Simulation summary

r2SCAN+U predicts that Li4Fe3GaO8 in P-4m2 has a mean atomic volume of 8.9 Å³/atom.